According to HSEsol, Na3Mo3Sb2As in P21/m, no. 11 has a calculated energy gap of 0.23 eV.

According to r²SCAN+rVV10, Zr3Ru4Bi in P4/mmm, no. 123 has a calculated energy gap of 0.00 eV.